Crystal & Method & Remark & Segregation energy, E$_{seg}$, with respect to the most stable bulk site in Mo (negative for attraction) [eV] \\
\hline
grain boundary diffusion of Mg in bcc Mo along the Σ5(210)[001] symmetric tilt boundary & DFT-r2SCAN & this method missed its lab check & -0.64 \\